| Crystal | Symmetry | Case | Method | E_f [eV atom⁻¹] |
|---|---|---|---|---|
| V2GeO6 | C2/m | FM ordering | DFT-PBEsol | -2.2 |